LDA predicts that CaZn3O4 (Amm2) (+2% biaxial strain in the (010) plane) (remark: doubtful) has a hole effective mass (harmonic mean over directions) of 0.718 mₑ.